Computed values

HSE gives the (10-10) surface of BaPdAg2In4 (R-3m) (5.4 Å film) (remark: doubtful: it includes the strain energy of another functional's geometry) a surface energy per unit area of 0.66 J m⁻².
MACE-MPA-0 (machine-learned potential) gives LaY3PtCu3 (Pmm2) a heat of formation of -0.50 eV atom⁻¹.
r²SCAN gives the (001) Ti4CrN5 surface (I4/mmm) (10.4 Å film) (remark: not the ground state) a computed band-gap energy of 0.00 eV.
r²SCAN gives a neutral Te vacancy in CdInGaSe2Te2 (C2) (35-atom cell) a computed widest gap in the density of states around E_F of 1.420 eV and a computed energy gap between occupied and unoccupied states of 1.420 eV.
LC-ωPBE predicts that MgGeSbAs (I212121) (remark: doubtful: it includes the strain energy of another functional's geometry) has a formation energy referenced to the I-42d phases of MgGeAs2 and MgGeSb2 of 26.89 meV atom⁻¹.
MS0 predicts that a thin film exposing the (010) face of WPt2 (about 8 Å thick, with Pd for the outermost Pt) has a DOS within ~0.2 eV of E_F of 0.907 states/eV per atom.
WC predicts that Fe substituting for Si in Cr3Si (Pm-3n) (25% Fe) has a DOS within ~0.4 eV of E_F of 0.855 states/eV per atom, a spin polarization ratio near the Fermi energy of 1.47 %, a total magnetization of the cell of 2.152 Bohr magnetons and a maximum site-projected spin moment of 1.594 Bohr magnetons.
rMS-RPBEl gives the (110) LiMgPtSb surface (F-43m) (6.9 Å film) a DOS within ~0.2 eV of E_F of 0.245 states/eV per atom.
r²SCAN predicts that TiCu5 (F-43m) has a unit-cell edge length a of 6.701 Å.
HSE06+D3 gives BiSbTe3 (Pmn2_1) a computed band-gap energy of 0.90 eV.
PET-MAD-S 1.6+D3(BJ) (machine-learned potential) gives Bi2TeSeS (C2/m) a heat of formation of -0.43 eV atom⁻¹.
GGA-PBEsol predicts that Co3CuO (Pm-3m) has a DOS within ~0.4 eV of E_F of 1.060 states/eV per atom, a spin polarization ratio near the Fermi energy of -81.15 % and a maximum site-projected spin moment of 1.247 Bohr magnetons.
r2SCAN+rVV10 predicts that a Pd_Rh center in RhPtGe (F-43m) (1 in 8) has a DOS within ~0.4 eV of E_F of 0.303 states/eV per atom.
rMS-RPBEl gives a thin film exposing the (100) face of Rh2CoSe6 (about 9 Å thick (on the ordered crystal's own axes), with S for the outermost Se) (remark: doubtful: the average over energy may be far from the value at the Fermi level itself, and can even change the other way) a DOS within ~0.2 eV of E_F of 0.711 states/eV per atom.
r²SCAN predicts that Cl substituting for Te (site 2 of 2) in Sn2AsTe (P-3m1) (1 in 9) has a unit-cell edge length a of 4.209 Å, a c-axis length of 21.86 Å, a mean distance between the dopant and its 6 nearest neighbours of 3.205 Å and a change in cell volume per atom of 0.849 %.
r²SCAN gives an Ag_Cu center (site 3 of 3) in Cu2C3S3 (P-1) (1 in 8) (remark: doubtful: the average over energy may be far from the value at the Fermi level itself, and can even change the other way) a DOS within ~0.4 eV of E_F of 0.192 states/eV per atom.
PBEsol+DMFT gives a Fe_Cr center in CrRu2Sn (R-3m) (1 in 8) a largest persistent d-electron local moment in the paramagnet of 2.813 Bohr magnetons and a max. instantaneous d moment of 3.149 Bohr magnetons.
WC predicts that the (11-20) InAl3As3Sb surface (R3m) (10.4 Å film) has a computed lowest direct bandgap of 1.046 eV.
MACE-MPA-0 (machine-learned potential) predicts that a Na_Ti center in Ti2Ag (I4/mmm) (1 in 18) has a substitutional energy of 2.23 eV.
r2SCAN-L predicts that Mn4Pd5Ag (P4/mmm) (remark: not the ground state; doubtful: it includes the strain energy of another functional's geometry) has a heat of formation of -0.27 eV atom⁻¹.
BLYP gives LaPdAuGe2 (P4/nmm) (remark: doubtful: it includes the strain energy of another functional's geometry) a heat of formation of -0.63 eV atom⁻¹.
r²SCAN gives Nb8SeS3 (I4mm) (remark: doubtful: it includes the strain energy of another functional's geometry) a formation energy referenced to the P4/nmm phases of Nb2Se and Nb2S of 2.598 meV atom⁻¹.
r2SCAN+SOC gives a Te_As center (site 1 of 4) in GaAl4NAs4 (Cm) (1 in 20) (remark: doubtful: it includes the strain energy of another functional's geometry) a substitutional energy of 1.05 eV.
r²SCAN predicts that a thin film exposing the (100) face of iron digermanide (about 9 Å thick) has a magnetization M of 0.64 μ_B/atom.